With r²SCAN, we obtain for a SrRu2SiP(100) slab [I4mm, No. 107] (6.2 Å slab) a mean distance to the nearest neighbour of 2.489 Å, a distance between the film's outermost nuclei of 4.763 Å and a shortest distance between two atoms of 2.252 Å.

Calculations on the (001) surface of Ta5Ru6Ni [Immm] (19.1 Å film) with r²SCAN yield a mean distance to the nearest neighbour of 2.613 Å, a distance between the film's outermost nuclei of 17.54 Å and a shortest distance between two atoms of 2.510 Å.

Calculations on a La2YNi(110) slab [Pnma, No. 62] (8.6 Å slab) with PBEsol yield a mean distance to the nearest neighbour of 2.676 Å, a distance between the film's outermost nuclei of 6.502 Å and a shortest distance between two atoms of 2.575 Å.

Calculations on a Sc2Co2Zn(100) slab [Immm, No. 71] (11.8 Å slab) with r²SCAN yield a mean distance to the nearest neighbour of 2.408 Å, a distance between the film's outermost nuclei of 9.902 Å and a shortest distance between two atoms of 2.182 Å.

Calculations on the (11-20) surface of Ru3RhPt2 [P3m1] (5.4 Å film) with r²SCAN yield a mean distance to the nearest neighbour of 2.539 Å, a distance between the film's outermost nuclei of 4.050 Å and a shortest distance between two atoms of 2.452 Å.

With r²SCAN, we obtain for a CoCu2Al(010) slab [C2/m, No. 12] (4.0 Å slab) a mean distance to the nearest neighbour of 2.420 Å, a distance between the film's outermost nuclei of 2.804 Å and a shortest distance between two atoms of 2.373 Å.

With r²SCAN, we obtain for a Nb2MoNi(110) slab [P4/mmm, No. 123] (4.5 Å slab) a mean distance to the nearest neighbour of 2.513 Å, a distance between the film's outermost nuclei of 2.198 Å and a shortest distance between two atoms of 2.492 Å.

With r²SCAN, we obtain for a paramontroseite VO2(100) slab [Pnma, No. 62] (4.6 Å slab) a mean distance to the nearest neighbour of 1.783 Å, a distance between the film's outermost nuclei of 4.093 Å and a shortest distance between two atoms of 1.777 Å.

Calculations on an In2AlAs3(100) slab [C2, No. 5] (6.3 Å slab) with HSE06 yield a mean distance to the nearest neighbour of 2.508 Å, a distance between the film's outermost nuclei of 4.767 Å and a shortest distance between two atoms of 2.442 Å.

Calculations on the (010) surface of SrLaO4 [Cm] (10.1 Å film) with r²SCAN yield a mean distance to the nearest neighbour of 1.984 Å, a distance between the film's outermost nuclei of 8.269 Å and a shortest distance between two atoms of 1.344 Å.

Calculations on a La3W2N6(101) slab [I4/mmm, No. 139] (11.7 Å slab) with r²SCAN yield a mean distance to the nearest neighbour of 2.114 Å, a distance between the film's outermost nuclei of 11.35 Å and a shortest distance between two atoms of 1.804 Å.

With r²SCAN, we obtain for a La2Cu3Al(10-10) slab [P6_3/mmc, No. 194] (4.8 Å slab) a mean distance to the nearest neighbour of 2.645 Å, a distance between the film's outermost nuclei of 3.466 Å and a shortest distance between two atoms of 2.407 Å.

Calculations on a TlCoCl3(10-10) slab [P6_3/mmc, No. 194] (5.9 Å slab) with r²SCAN yield a mean distance to the nearest neighbour of 2.566 Å, a distance between the film's outermost nuclei of 3.790 Å and a shortest distance between two atoms of 2.404 Å.

Calculations on a NdY3S6(100) slab [P2_1/m, No. 11] (10.3 Å slab) with PBEsol yield a mean distance to the nearest neighbour of 2.656 Å, a distance between the film's outermost nuclei of 9.763 Å and a shortest distance between two atoms of 2.467 Å.

Calculations on an Au6AgIn2(100) slab [P4_2/mnm, No. 136] (8.9 Å slab) with PBEsol yield a mean distance to the nearest neighbour of 2.801 Å, a distance between the film's outermost nuclei of 7.611 Å and a shortest distance between two atoms of 2.769 Å.

Calculations on the (010) surface of Sc5HfN6 [C2/m] (9.5 Å film) with r²SCAN yield a mean distance to the nearest neighbour of 2.130 Å, a distance between the film's outermost nuclei of 7.705 Å and a shortest distance between two atoms of 2.094 Å.

Calculations on a Cd5S2Se3(100) slab [C2, No. 5] (18.9 Å slab) with HSE06 yield a mean distance to the nearest neighbour of 2.524 Å, a distance between the film's outermost nuclei of 18.65 Å and a shortest distance between two atoms of 2.334 Å.

With PBEsol, we obtain for the (11-20) surface of CsAgSnCl6 [P312] (6.8 Å film) a mean distance to the nearest neighbour of 2.464 Å, a distance between the film's outermost nuclei of 5.739 Å and a shortest distance between two atoms of 2.311 Å.

With r²SCAN, we obtain for a Sr4Te3(11-20) slab [R-3m, No. 166] (11.5 Å slab) a mean distance to the nearest neighbour of 3.259 Å, a distance between the film's outermost nuclei of 9.565 Å and a shortest distance between two atoms of 3.211 Å.

Calculations on a MgAs2O6(11-20) slab [P-31m, No. 162] (4.8 Å slab) with HSE06 yield a mean distance to the nearest neighbour of 1.760 Å, a distance between the film's outermost nuclei of 4.179 Å and a shortest distance between two atoms of 1.664 Å.

With r²SCAN, we obtain for a La3NTeSe(010) slab [P2_1/m, No. 11] (6.3 Å slab) a mean distance to the nearest neighbour of 2.616 Å, a distance between the film's outermost nuclei of 4.514 Å and a shortest distance between two atoms of 2.138 Å.

Calculations on a Ga4AlAs3Sb2(11-20) slab [R3m, No. 160] (4.1 Å slab) with r²SCAN yield a mean distance to the nearest neighbour of 2.462 Å, a distance between the film's outermost nuclei of 2.994 Å and a shortest distance between two atoms of 2.390 Å.

Calculations on a (110)-oriented film of Sc2RuIr (approximately 9 Å thick, with Pt on the outermost Ir sites) with PBEsol yield a mean distance to the nearest neighbour of 2.703 Å, a height between the outermost atoms of 6.803 Å and a distance from a replaced site to the nearest atom of the rest of the film of 2.679 Å.

With r²SCAN, we obtain for a NbCoSi(001) slab [P4/nmm, No. 129] (6.2 Å slab) a mean distance to the nearest neighbour of 2.477 Å, a distance between the film's outermost nuclei of 3.776 Å and a shortest distance between two atoms of 2.439 Å.

With r²SCAN, we obtain for a VPtB(001) slab [Cmcm, No. 63] (4.4 Å slab) a mean distance to the nearest neighbour of 2.052 Å, a distance between the film's outermost nuclei of 3.244 Å and a shortest distance between two atoms of 1.692 Å.

With r²SCAN, we obtain for an Yb2OS2(010) slab [P2_1/c, No. 14] (13.4 Å slab) a mean distance to the nearest neighbour of 2.349 Å, a distance between the film's outermost nuclei of 12.99 Å and a shortest distance between two atoms of 2.080 Å.

Calculations on a Fe3B4(010) slab [Immm, No. 71] (7.4 Å slab) with PBEsol yield a mean distance to the nearest neighbour of 1.870 Å, a distance between the film's outermost nuclei of 6.002 Å and a shortest distance between two atoms of 1.659 Å.

Calculations on a Pd4Au5(100) slab [I4/mmm, No. 139] (8.5 Å slab) with r²SCAN yield a mean distance to the nearest neighbour of 2.771 Å, a distance between the film's outermost nuclei of 7.085 Å and a shortest distance between two atoms of 2.757 Å.

Calculations on a (100)-oriented film of Mn5Ge (approximately 7 Å thick, with Cu on the outermost Mn sites) with PBEsol (remark: doubtful) yield a mean distance to the nearest neighbour of 2.423 Å, a height between the outermost atoms of 5.790 Å and a distance from a replaced site to the nearest atom of the rest of the film of 2.428 Å.

Calculations on a SrMgZn2F8(010) slab [Cmmm, No. 65] (10.6 Å slab) with HSE06 yield a mean distance to the nearest neighbour of 2.018 Å, a distance between the film's outermost nuclei of 9.558 Å and a shortest distance between two atoms of 1.890 Å.

Calculations on a Na5GaGe2(001) slab [P2_1/m, No. 11] (8.1 Å slab) with r²SCAN yield a mean distance to the nearest neighbour of 2.786 Å, a distance between the film's outermost nuclei of 7.513 Å and a shortest distance between two atoms of 2.351 Å.

Calculations on the (100) surface of NdRuAsO [P4/nmm] (4.0 Å film) with PBEsol yield a mean distance to the nearest neighbour of 2.266 Å, a distance between the film's outermost nuclei of 2.724 Å and a shortest distance between two atoms of 2.186 Å.